At the LAK on r2SCAN geometries level, an O atom (bonded to 1 In, 1 Ga and 1 Zn; 2.95 Å from the defect) at an O vacancy (charge +2; the missing O was bonded to 2 Ga and 2 Zn; nearest metals Zn at 1.8 Å, Zn at 2.5 Å, Ga at 2.5 Å, Ga at 2.6 Å and Zn at 3.5 Å) in amorphous InGaZnO4 with a low mass density of 5.24 g cm⁻³ (remark: such values missed their lab check; a learned potential made the glass; includes a lasting rearrangement of the glass) shows a quadrupole coupling C_Q of ¹⁷O of 4.19 MHz.